Calculated properties

Compound  Space group  Case  Functional  Remark  Computed widest gap near the Fermi level [eV]  Computed gap between filled and empty levels [eV]
Li8N2Te  I41md  Bi substituting for Te, 1 in 4  r²SCAN  doubtful: the moment doesn't fit the electron count, so bands are partly filled on this k-mesh  2.793  0.000